DFT results

Langmuir–Hinshelwood step MoI4* + H* → MoI3* + HI* on H-precovered (14.8 H per nm²), Si-terminated Mo3Si(110), 1.35 nm² cell / optB88-vdW//rev-vdW-DF2 (remark: the same calculation in rev-vdW-DF2 missed its lab check on clean surfaces' barriers; the layer rearranges into a higher form than its reference, and a lower one may exist; an adsorbed state may be short-lived; the barrier may be far too high, as the path may not begin at the reactant's lowest pose; only an estimate, as no saddle converged) / activation barrier from the separately adsorbed reactants: 2.54 eV
a shorted capacitor of tetragonal (P4mm) PbTiO3 (001) between Rh(001) electrodes, 16 cation planes thick, ending in TiO2 below and PbO above, fcc Rh strained to fit the film, abrupt single-domain model, polarized toward the top interface / r2SCAN+rVV10 (remark: not checked against measurements) / out-of-plane zero-field polarization of the structure in the film's middle: 91.5 μC/cm² / electric displacement field in the film's middle: 91.5 μC/cm² / out-of-plane strain in the film's middle (relative to the bulk at the same in-plane lattice): 0.0 % / mean out-of-plane polar cation-anion offset in the bulk: 0.41 Å